Simulation summary

## C13H19N5O3 in P-1
DFT (r2SCAN) results
r²SCAN energy gap without spin-orbit interaction: 3.75 eV

## ordered ZnSe0.5S0.5 in P3m1
DFT (r2SCAN) results
r²SCAN energy gap without spin-orbit interaction: 2.08 eV

## CsRb2HTe in P4/mmm
DFT (r2SCAN) results
r²SCAN energy gap without spin-orbit interaction: 2.75 eV

## Tl2ZrBr4Cl2 in C2/m
DFT (r2SCAN) results
r²SCAN energy gap without spin-orbit interaction: 3.03 eV

## SrMoO4 in Cmcm
DFT (r2SCAN) results
r²SCAN energy gap without spin-orbit interaction: 4.38 eV

## CoScTe in F-43m
DFT (r2SCAN) results
r²SCAN energy gap without spin-orbit interaction: 1.05 eV

## CsMg4Sb2As in P4/mmm
DFT (r2SCAN) results
r²SCAN energy gap without spin-orbit interaction: 1.25 eV

## Na3Li5Cl8 in R-3m
DFT (r2SCAN) results
r²SCAN energy gap without spin-orbit interaction: 6.60 eV

## Tl2PaTaO8 in Cmmm
DFT (r2SCAN) results
r²SCAN energy gap without spin-orbit interaction: 2.08 eV

## GeSi7 in P-43m
DFT (r2SCAN) results
r²SCAN energy gap without spin-orbit interaction: 0.59 eV

## Mg2Al2Te2S3 in P-3m1
DFT (r2SCAN) results
r²SCAN energy gap without spin-orbit interaction: 2.63 eV

## Cs2HBr in R3m
DFT (r2SCAN) results
r²SCAN energy gap without spin-orbit interaction: 3.36 eV